When a Ca vacancy in Ca$_{3}$Zn$_{3}$Te$_{2}$O$_{12}$ garnet is calculated with r2SCAN with HSE06 band edges, the full width at half maximum of the emission band at 300 K for electron capture at charge -1 is 0.65 eV.